Computed values

Crystal	Space group	Case	Functional	Result
(001) tetragonal NiCaSiN surface	P4/nmm, no. 129	CaN-terminated, with Si beneath	DFT-r2SCAN	out-of-plane displacement of outer nitrogen atoms (positive away from the slab centre) 0.00 Å; out-of-plane displacement of outer calcium atoms (positive away from the slab centre) -0.03 Å
Ag2SiS3	P21/c	(100) surface, ending in Ag over S	DFT-r2SCAN	out-of-plane displacement of outer silver atoms (positive away from the slab centre) -0.79 Å
Ba3In4Sn4	Immm	(121) surface, ending in In over Sn	DFT-r2SCAN	out-of-plane displacement of outer indium atoms (positive away from the slab centre) 0.04 Å
(101) tetragonal NbCu3O4 surface	I-42m, no. 121	terminated by half a layer of Cu, with O beneath	DFT-r2SCAN	out-of-plane displacement of outer copper atoms (positive away from the slab centre) -0.77 Å